r²SCAN gives the (11-20) facet of TaW3N4 in P-6m2 (4.3 Å film) a WF of 4.12 eV.
r²SCAN+D3(BJ) predicts that Mo3WS4Se4 in Pm has a ΔE_f of -0.88 eV/atom.